First-principles data

Lu3Pt2NiBi3 in Imm2
functional: GGA-PBEsol
lattice constant a: 4.587 Å
lattice constant b: 13.75 Å
lattice constant c: 6.500 Å
density: 12.97 g/cm³
mean distance to the nearest neighbour: 2.768 Å

Ga<sub>4</sub>P<sub>3</sub>As in Amm2, 6 GPa
functional: GGA-PBE
longest distance from As to its first shell of neighbours: 2.399 Å
change in volume: -6.801 %

LiPd7 in Fm-3m
functional: GFN1-xTB (tight binding)
shear modulus (Hill average): 18.94 GPa
Young's modulus (Hill average): 54.13 GPa
elastic constant C11: 145.5 GPa
elastic constant C12: 118.5 GPa
elastic constant C44: 23.75 GPa
Poisson's ratio (Hill average): 0.429

Ta<sub>4</sub>Nb<sub>3</sub>C<sub>7</sub> in R-3m, (0001) plane strained biaxially by +2%, remaining dimensions unchanged
functional: PET-OMat-S (machine-learned potential)
energy relative to the unstrained cell: 18.38 meV/atom
mean in-plane stress, positive in tension: 12.55 GPa

La<sub>3</sub>Mg in Pm-3m
functional: MACE-MPA-0 (machine-learned potential)
shear modulus (Hill average): 15.22 GPa
Young's modulus (Hill average): 37.60 GPa
elastic constant C11: 36.33 GPa
elastic constant C12: 17.34 GPa
elastic constant C44: 20.88 GPa
Poisson's ratio (Hill average): 0.235

InGa4YN6 in P3m1
functional: MACE-MPA-0 (machine-learned potential)
remark: without LO-TO splitting
highest zone-center phonon frequency: 654 cm-1

EuRu<sub>2</sub>GaAs in I4mm, (001) biaxial strain, ε = +1.5%
functional: GGA-PBE
strain normal to the (001) plane: -1.461 %

Ti<sub>2</sub>CSi in R-3m
functional: LAK
density of states within about 0.2 eV of the Fermi level: 0.420 states/eV per atom
mean Fermi velocity: 4.569 10⁵ m/s

zincblende GaN
functional: HSE06+D3(BJ)
computed smallest direct gap: 2.797 eV
experimental value: band gap 3.3 eV (zincblende, 0 K, direct)

PbBr<sub>2</sub>, freestanding sheet
functional: GGA-PBEsol
electron affinity: 4.26 eV

As<sub>3</sub>Sb in Pm, under uniaxial strain of +1.6% in the [001] direction, other dimensions fixed
functional: RPBE+D3
computed band gap: 0.00 eV

P in Cmce
functional: PBE+D3(BJ)
density of states within about 0.2 eV of the Fermi level: 0.044 states/eV per atom